Calculated properties

[CCSD(T)//ωB97X-D3(BJ)] gas-phase dissociative ionization e⁻ + InMeI → InMe⁺ + I + 2 e⁻ (remark: not checked against measurements): thermochemical threshold E_th(0 K) = 8.97 eV
[r2SCAN+rVV10] organosilicate glass (SiCOH) with two methyl groups to three Si (modelled as Si27C18O45H54), one CH4 molecule, at one cell's lowest site, centred 2.85 Å from the nearest atom of the undisturbed glass, closest contact H to H 2.64 Å (remark: not checked against measurements; the glass is a bond-switching model): solution energy E_sol (gas-phase reference, negative = bound) = -0.24 eV, solution-energy zero-point correction ΔE_ZPE = 0.03 eV
[RPBE//rev-vdW-DF2] adsorbed MoF4 on Si-terminated Mo3Si(110) (remark: the same calculation in rev-vdW-DF2 missed its lab check on binding energies; a bond is so stretched that an adsorbate may be little more than its pieces): ΔG of adsorption at 200 °C and a pressure of 10 Pa, harmonic adsorbate model = -0.57 eV, ΔG of adsorption at 300 °C and a pressure of 10 Pa, harmonic adsorbate model = -0.27 eV, ΔG of adsorption at 400 °C and a pressure of 10 Pa, harmonic adsorbate model = 0.03 eV
[r2SCAN with semicore states] amorphous indium gallium zinc oxide with an atomic ratio of In:Ga:Zn = 5:1:6, Zn atom (bonded to 4 O at 1.88 to 2.05 Å), no defects, quench #1 (remark: such values missed their lab check; a learned potential made the glass; the sign means little, as η is near 1): C_Q (e²qQ/h) of ⁶⁷Zn = -24.2 MHz
[DFT (PBEsol)] bixbyite In2O3 [Ia-3], In-vacancy-assisted migration of In-site Sn, path: the lowest for long-range travel, charge -2 (remark: not checked against measurements): diffusion barrier = 2.61 eV
[r2SCAN meta-GGA] amorphous In-Ga oxide (In:Ga = 1:1), Ga atom (bonded to 4 O at 1.79 to 1.83 Å), defect-free, quenched sample 2 (remark: such values missed their lab check; a learned potential made the glass): ⁷¹Ga NMR quadrupolar coupling parameter C_Q = 12.4 MHz, EFG tensor asymmetry = 0.31
[PBEsol ΔSCF on r2SCAN geometries] 2H-AlN, Zn replacing Al, charge -1, atom: N with 3 Al at 1.84 to 1.85 Å and 1 Zn at 2.02 Å, 2.0 Å from the defect (remark: such values missed their lab check): N 1s core-electron binding energy shift (ΔCEBE) relative to the pristine lattice = -0.99 eV
[r2SCAN meta-GGA] In-Ga-O in the amorphous phase (In:Ga at. ratio 3:1), In atom (bonded to 6 O; 2.45 Å from the defect) at interstitial H (charge -1; as H on metal; nearest metals Ga at 1.5 Å, In at 2.3 Å, In at 2.5 Å, In at 3.3 Å and Ga at 3.4 Å) (remark: such values missed their lab check, which had only other elements; a learned potential made the glass; usually not the lowest form at this charge; includes a lasting rearrangement of the glass): ¹¹⁵In NMR quadrupolar coupling parameter C_Q = -263 MHz, EFG tensor asymmetry = 0.12
[r2SCAN+rVV10] N replacing one P atom in isolated phosphorene (remark: not checked against measurements): formation energy when neutral (from N2 gas and black P) = 0.67 eV, formation energy when neutral (with P from the monolayer itself and the rest from the elements) = 0.76 eV
[PBEsol on r2SCAN+rVV10 geometries] B1 MgO with 4 substitutional Be on the Mg sublattice per 16-formula-unit supercell, one quasi-random cell, (111) film clamped to the lattice of VN, space group P1, pseudocubic axes a ≤ b ≤ c (remark: not checked against measurements; for one orientation of the dopants): ⟨Z*_aa⟩ of O = -1.95 e, mean O BEC along b = -1.95 e, site-averaged BEC of O along c = -1.94 e
[PBEsol + Boltzmann transport with electron-phonon scattering] In2 Li1 Rh1 [Fm-3m] (remark: the same calculation in r2SCAN missed its lab check): ρ_ph(295 K) = 8.29 μΩ cm, EMFP at 295 K (ρλ product / phonon-limited resistivity) = 11.3 nm
[HISS] C vacancy near the interface of SiO2 on 4H-SiC(11-20), 0.8 Å into the 4H-SiC from interface 2, at a site bonded to 1 O + 3 Si (remark: one site in one model; a charge may be bound only by the small cell; an unsure charge correction; the same calculation in HSE06 missed its lab check): defect effective U parameter centered on charge state -2 = -3.08 eV
[HSE06//r2SCAN+rVV10] initially bare monoclinic HfO2(-111), after replacing 1.5 O per nm² by 2 F each, 1.31 nm² cell: VBM position of the slab on the absolute vacuum scale = -7.65 eV, conduction band minimum of the slab relative to vacuum = -2.03 eV
[LAK on r2SCAN geometries] amorphous indium gallium zinc oxide with an atomic ratio of In:Ga:Zn = 4:2:3, In atom (bonded to 5 O; to 6 O without the defect; 2.72 Å from the defect) at an O vacancy (charge +2; the missing O was bonded to 2 In, 1 Ga and 1 Zn; nearest metals In at 2.0 Å, Zn at 2.3 Å, Ga at 2.3 Å, In at 2.7 Å and In at 3.4 Å) (remark: such values missed their lab check, which had only other elements; a learned potential made the glass; the structure isn't a minimum in HSE06): ¹¹⁵In NMR quadrupolar coupling parameter C_Q = 299 MHz
[HSE06 on r2SCAN geometries] In-Zn-O in the amorphous phase (In:Zn at. ratio 1:3), Zn atom (bonded to 4 O; 3.15 Å from the defect) at an O vacancy (charge 0; the missing O was bonded to 1 In and 3 Zn; nearest metals Zn at 1.6 Å, Zn at 1.8 Å, In at 1.9 Å, Zn at 3.1 Å and Zn at 3.2 Å) (remark: such values missed their lab check; a learned potential made the glass; it may ionize in a larger cell): C_Q (e²qQ/h) of ⁶⁷Zn = -19.3 MHz
[binary-encounter-Bethe (BEB) theory on Hartree-Fock orbitals with an ωB97M-V threshold] gaseous HfOCl, name: chlorooxohafnium (remark: not checked against measurements; Hartree-Fock's electronic state may differ from DFT's): maximum total electron ionization cross section σ_max = 8.87 Å², incident electron energy at maximum ionization cross section = 72 eV
[transition-state theory on rev-vdW-DF2//r2SCAN+rVV10] bare Ru(0001), RuO4 adsorbed on a full inhibitor layer of acetic acid (bound by AcOH → C2H3O2* + ½ H2; 7.6 per nm²), less one molecule per cell,, 1.57 nm² cell (remark: not checked against measurements; its electronic state is in doubt; with estimated vibrations): Arrhenius E_des for intact molecular desorption at 250 °C = 3.51 eV, log10 k_des (k_des in s⁻¹) for desorption of the intact molecule at 150 °C = -24.1, log10 k_des (k_des in s⁻¹) for desorption of the intact molecule at 250 °C = -16.1, log10 k_des (k_des in s⁻¹) for desorption of the intact molecule at 350 °C = -10.7
[r2SCAN+rVV10] α-Al2O3(0001) slab with a fluorinated surface holding 15.3 F per nm², ligand transfer F* + Hacac → acac* + HF, which hands acac to a top Al atom (originally bonded to 3 O and 3 F), 1.37 nm² supercell (remark: the saddle may be that of another motion): Bader charge of the reacting Al at the TS = 2.63 e, Bader charge of the reacting F at the TS = -0.81 e, Bader charge of the reacting H at the TS = 0.78 e, Bader charge of the reacting O at the TS = -1.35 e
[PBEsol (partly with r2SCAN force constants) + T-matrix and Boltzmann transport] zinc blende ZnSe [F-43m], Sn replacing Zn, 1E20 defects/cc, defect charge +2, free-carrier scattering off (remark: the same calculation in r2SCAN missed its lab check on dopants that give free carriers; the defect's scattering is probably a little low; the change in the bonds probably reaches beyond the atoms calculated): mode-averaged phonon-defect scattering rate at ν = 0.5 THz = 0.044 ns⁻¹, mode-averaged phonon-defect scattering rate at ν = 1 THz = 0.94 ns⁻¹, mode-averaged phonon-defect scattering rate at ν = 1.5 THz = 12 ns⁻¹, mode-averaged phonon-defect scattering rate at ν = 2 THz = 61 ns⁻¹, mode-averaged phonon-defect scattering rate at ν = 3 THz = 18 ns⁻¹
[r2SCAN meta-GGA] wurtzite GaN [P6_3mc], Ga monovacancy, lowest-energy structure taken separately for each charge (remark: not checked against measurements): relaxation volume for q = -1, E_F at the VBM = 2.3 Å^3, defect relaxation volume in charge state -1 at E_F = E_CBM = -3.5 Å^3, gradient of formation energy against tensile biaxial strain, (001) plane, charge -1, p-type limit (E_F at VBM) = 9 meV/%, strain derivative of the defect formation energy for uniaxial stress along [100] (tensile strain positive), charge state -1, E_F at the VBM, minimum over defect orientations = 3 meV/%, max. dE_f/dε over orientations (uniaxial stress ∥ [100], tensile ε > 0, q = -1, E_F = E_VBM) = 3 meV/%
[HSE06 on r2SCAN+rVV10 geometries] LaAlO3 with the perovskite structure, pseudomorphic (110) layer, biaxial strain ε_∥ = -2%, Imma (remark: not checked against measurements): theoretical band gap = 5.02 eV
[ωB97M-V//ωB97X-D3(BJ)] gas-phase reaction WF6 + SiF(OH)(OSiH3)2 → W(OSiF(OSiH3)2)F5 + HF, second reactant: a molecular model of a silanol beside a fluoride; surface modeled: silica (remark: not checked against measurements): activation enthalpy at 298 K relative to the separated reactants on the singlet surface = 53.1 kJ mol⁻¹
[rev-vdW-DF2] cyclo[CH(Si)CHCHCHCH] adsorbed on Mo/Si-terminated tetragonal MoSi2(110): shortest adsorbate-surface Si-Si bond length = 2.28 Å, shortest adsorbate-to-substrate Si–Mo bond distance = 2.65 Å, shortest adsorbate-to-substrate C–Mo bond distance = 2.65 Å, d(Si–C) in the adsorbate = 1.94 Å, maximum C-C bond length within the adsorbate = 1.50 Å
[optB88-vdW//r2SCAN+rVV10] Mo(110) (clean surface), reaction Mo(C6H6)2 → C12H11Mo* + H* (by C-H scission), surface cell area 1.12 nm² (remark: r2SCAN+rVV10 missed its lab check on barriers; a structure isn't fully relaxed; crowded by its periodic images): apparent barrier (transition state vs. separated reactants) = -2.63 eV